| crystal | space group | functional | plasma frequency [eV] | rms Fermi velocity [×10⁵ m/s] | resistivity times mean free path [×10⁻¹⁶ Ω m²] | lowest plasma frequency [eV] | highest plasma frequency [eV] | resistivity times mean free path along best axis [×10⁻¹⁶ Ω m²] |
|---|---|---|---|---|---|---|---|---|
| Fe₂Ni₉Al | P4/mmm, no. 123 | r2SCAN meta-GGA | 4.81 | 4.52 | 12.4 | 4.44 | 4.98 | 11.7 |